CoFe<sub>4</sub>Te<sub>4</sub> [Pmm2] (double counting: fixed, bands: r2scan, kelvin: 600) was studied in r2SCAN+DMFT at 600 K with a fixed double counting, where its relative change in ρ at one-tenth of the assumed scattering rate equals 1 %, its DMFT power factor in the paramagnetic state at 600 K equals 0.8 μW/(cm K²) and its electronic contribution to the thermal conductivity of the paramagnetic phase at 600 K (DMFT) equals 4.2 W m⁻¹ K⁻¹.
Within r2SCAN+DMFT at 600 K with a fixed double counting, Fe<sub>3</sub>Te [Pmmn] (double counting: fixed, bands: r2scan, kelvin: 600) is found to have a relative change in ρ at one-tenth of the assumed scattering rate of 3 %, a DMFT power factor in the paramagnetic state at 600 K of 0.0 μW/(cm K²) and an electronic contribution to the thermal conductivity of the paramagnetic phase at 600 K (DMFT) of 7.8 W m⁻¹ K⁻¹.
Within r2SCAN+DMFT at 600 K with a fixed double counting, Al<sub>2</sub>Mn<sub>3</sub>Si<sub>4</sub> [Cmcm] (double counting: fixed, bands: r2scan, kelvin: 600) is found to have a relative change in ρ at one-tenth of the assumed scattering rate of 74 %.
Within r2SCAN+DMFT at 600 K with a fixed double counting, B<sub>7</sub>BeDy<sub>2</sub>Mn<sub>2</sub> [Pmc2<sub>1</sub>] (double counting: fixed, bands: r2scan, kelvin: 600) is found to have a relative change in ρ at one-tenth of the assumed scattering rate of 26 % and an electronic contribution to the thermal conductivity of the paramagnetic phase at 600 K (DMFT) of 4.4 W m⁻¹ K⁻¹.